Calculated properties

| Compound | Space group | Case | Theory | Remark | Result |
|---|---|---|---|---|---|
| amorphous InGaZnO4 of low density (4.75 g/cm³) | - | In atom (bonded to 3 O and 1 H; to 4 O without the defect; 1.77 Å from the defect) at an O vacancy holding one H (charge +1; as H on metal; the missing O was bonded to 1 In, 1 Ga and 1 Zn; nearest metals In at 2.0 Å, Zn at 2.0 Å, Ga at 3.4 Å, In at 3.6 Å and Zn at 4.1 Å) | r2SCAN meta-GGA | not checked against measurements; a learned potential made the glass; without the cell's charged background, about 0.2 eV higher per unit of positive charge; with the core hole its sign may differ | initial-state ΔBE(In 1s) vs. the In mean in the defect-free film 0.86 eV; initial-state In 1s core-level binding energy shift relative to the same atom in the defect-free structure 0.43 eV |
| the reaction C2H4* → 2 CH2* on Co/Si-terminated CoSi(100) | - | - | harmonic transition-state theory on optB88-vdW//rev-vdW-DF2 | the same calculation in rev-vdW-DF2 missed its lab check on barriers | lg(k_fwd/s⁻¹) at 200 °C 1.2; lg(k_fwd/s⁻¹) at 300 °C 3.1; lg(k_fwd/s⁻¹) at 400 °C 4.5; log10 of the site-normalized backward rate constant in s⁻¹ at unit coverages, 300 °C 8.3; log10 of the reactive uptake coefficient per gas-surface collision at T = 300 °C -2.5 |
| the gas-phase ion-pair formation e⁻ + SnO2 → SnO⁺ + O⁻ + e⁻ | - | - | r2SCAN-D4//ωB97X-D3(BJ) | not checked against measurements | thermochemical onset at 0 K 10.71 eV |
| a free-standing (111) film of 5 cation layers cut from non-polar orthorhombic (Pbcn) HfO2 | - | indexed on a 4.9 × 5.7 × 5.2 Å cell, at +3% biaxial strain, bare | r2SCAN+rVV10 | not checked against measurements; the k-mesh can miss a band edge | electron affinity from the bulk CBM, averaged over both surfaces 2.53 eV |
| Ta solute atom in the Σ9 (221)/[11̄0] symmetric tilt GB of face-centred cubic Cu | - | on the Cu site under the strongest compression, 1 solute/0.77 nm² | r2SCAN meta-GGA | this method missed its lab check | segregation energy relative to a substitutional site in bulk Cu (negative = favorable segregation) -0.06 eV |
| RhO(cod) adsorbed on Rh(111) | - | cod: 1,5-cyclooctadiene | rev-vdW-DF2 | - | minimum Rh-Rh bond length between adsorbate and surface 2.64 Å; shortest adsorbate-to-substrate O–Rh bond distance 1.99 Å; longest Rh–C bond in the adsorbed species 2.21 Å; d_max(C-C) within the adsorbate 1.54 Å; length of the Rh–O bond in the adsorbed state 2.02 Å |
| beta-gallium(III) oxide | C2/m, monoclinic | point defect Ti_Ga, octahedral Ga site, +1 charge state, free-carrier scattering neglected, defect concentration 1×10²⁰ cm⁻³ | HSE06 (partly with r2SCAN force constants) + T-matrix and Boltzmann transport | the same calculation in r2SCAN missed its lab check on dopants that give free carriers; the defect's scattering is probably a little low; the change in the bonds probably reaches beyond the atoms calculated; the longest shear waves are probably too slow | mode-averaged phonon-defect scattering rate at 1 THz with only the interatomic force constants (IFCs) perturbed 0.061 ns⁻¹ |
| P substituting for Al at the Σ5 (210)[001] symmetric tilt grain boundary in L12 Al₃Sc | - | segregant areal density 0.89 nm^-2 | LAK + Landauer transport | the same calculation in r2SCAN missed its lab check on pure metals' clean boundaries; may not be converged | impurity-induced excess boundary resistance (resistance × area) 0.16 fΩ m²; AR 1.73 fΩ m²; mean reflection coefficient for electrons 49.8 %; Landauer conductance divided by cross-sectional area 0.2885 ×10¹⁵ S/m² |